Formula; System; Functional; Remark; ²⁹Si a_iso [MHz]; Axial component b of the ²⁹Si hyperfine tensor (A∥ = a + 2b) [MHz]
diamond cubic Si; Ta_i, charge +1, spin 1, about C3v symmetry, nucleus: Si with 4 Si at 2.34 to 2.35 Å, 4.54 Å from the atom with the most spin, mean of 6 alike; DD-PBE0 on HSE06 geometries; "the ground state is unsure; sensitive to the k-mesh; the isotropic part lacks core polarization"; -6.33; -0.14